With r2SCAN+rVV10//rev-vdW-DF2, we obtain for the reaction SiH3SiHSiH3* → SiH3SiH* + SiH3* on Si-terminated HfSi(210) (axes b < c < a) (remark: not checked against measurements; an adsorbate has partly split) a reaction energy E_rxn, non-interacting separate adsorbates of -0.17 eV.

With r2SCAN+rVV10//rev-vdW-DF2, we obtain for Al(CH₃CH(CH₂)CH₃)Br* -> AlBr* + CH₃CH(CH₂)CH₃* on D023-ZrAl₃(110), Al terminated (remark: this method puts whole depositions too far uphill) a reaction energy E_rxn, non-interacting separate adsorbates of 0.40 eV.

With optB88-vdW//rev-vdW-DF2, we obtain for the surface reaction H₂O(ads) + Cl(ads) → HCl(ads) + OH(ads) on Ru(0001) bearing 5.9 preadsorbed Cl per nm² (simulation cell of 1.02 nm² in the surface plane) (remark: not checked against measurements) a reaction energy E_rxn, non-interacting separate adsorbates of 1.22 eV.

With optB88-vdW//rev-vdW-DF2, we obtain for cyclo[C(CH₂O)CHCHCHCH]_ad + O_ad → cyclo[C(CHO)CHCHCHCH]_ad + OH_ad on the (100) surface of Rh (remark: not checked against measurements) a reaction energy E_rxn, non-interacting separate adsorbates of -0.22 eV.

Calculations on the reaction HfI4* → HfI3* + I* on Hf/N-terminated HfN(100) with optB88-vdW//rev-vdW-DF2 (remark: this method puts whole depositions too far uphill) yield a reaction energy E_rxn, non-interacting separate adsorbates of 0.45 eV.

With optB88-vdW//rev-vdW-DF2, we obtain for N₂H₄* → NH₂NH* + H* on Mo(321) precovered with 12.6 NH/nm² (simulation cell of 1.11 nm² in the surface plane) (remark: not checked against measurements) a reaction energy E_rxn, non-interacting separate adsorbates of -1.15 eV.

Calculations on the etch step (*Ge)GeH2(OH) → *GeH + GeH(OH)(g) (GeH(OH) leaving) on Ge(111), with one H on each top Ge atom (1.25 nm² cell) with r2SCAN+rVV10 (remark: this method missed its lab check on desorption) yield a ΔEr (final state: separated products) of 1.66 eV.

Calculations on CH₃CH₂I* → CH₂CH₂I* + H* on Ir(111) precovered with 2.9 CH₂CHCH₂/nm² (simulation cell of 1.03 nm² in the surface plane) with r2SCAN+rVV10//rev-vdW-DF2 (remark: not checked against measurements; the layer rearranges into a higher form than its reference, and a lower one may exist) yield a reaction energy E_rxn, non-interacting separate adsorbates of -0.10 eV.

Calculations on the reaction SiH3N(C(CH3)(NCH(CH3)2))(CH(CH3)2)* → SiH2N(C(CH3)(NCH(CH3)2))(CH(CH3)2)* + H* on Co/Si-terminated CoSi2(110) with r2SCAN+rVV10//rev-vdW-DF2 (remark: not checked against measurements; a lower, chelated state may have been missed) yield a reaction energy E_rxn, non-interacting separate adsorbates of -1.72 eV.

With RPBE//rev-vdW-DF2, we obtain for the reaction AlCl4* → AlCl3* + Cl* on Al/Cu-terminated θ-CuAl2(101) (remark: this method puts whole depositions too far uphill) a reaction energy E_rxn, non-interacting separate adsorbates of -0.49 eV.

Calculations on *CH₂CHCH → *C₂H₂ + *CH₂ on the Al-terminated (10-11) facet of Ni₂Al₃ with rev-vdW-DF2 (remark: not checked against measurements) yield a reaction energy E_rxn, non-interacting separate adsorbates of -0.35 eV.

With RPBE//r2SCAN+rVV10, we obtain for the etch step CCl4(g) → CCl3 (near the surface, with no covalent bond to it) + Cl (on 1 Si), with the surface's N-Si and N-Si parted (CCl4 breaking its C-Cl bond) on β-Si₃N₄(10-10) surface without terminating groups (periodic slab with a lateral area of 1.32 nm²) (remark: not checked against measurements; a lower product lies off this path) a ΔE_rxn from isolated reactants to product of -1.68 eV.